formula; symmetry; theory; theoretical band gap [eV]
MnCo2Fe9; P4/mmm, No. 123; r2SCAN; 0.0
Pb2TiO3F2; P4/nmm; PBEsol0; 4.5